We ran DFT (r2SCAN) on orthorhombic BaSr2RhO5 (#71) and found that its average volume per atom is 15 Å³ per atom.
We ran DFT (r2SCAN) on orthorhombic Mg7Ta16VO48(113) surface (#69) and found that its surface energy per unit area is 1.6 J/m^2.
When a hydrogen interstitial in monoclinic Pd2Pt8Zn (#12) is calculated with DFT (r2SCAN), the binding energy (BE) of one additional H atom is -0.25 eV, the V(host + one H atom) − V(host) is 4.0 Å³ and the change in total magnetization of the cell upon insertion of one H atom is 0.00 μB.
We ran r2SCAN+rVV10 with the RPA's correction on a neutral vacancy on the oxygen sublattice in zircon-type calcium chromate(VI) and found that its formation energy of a neutral vacancy of the highest-electronegativity element, including the random phase approximation correction is 3.74 eV.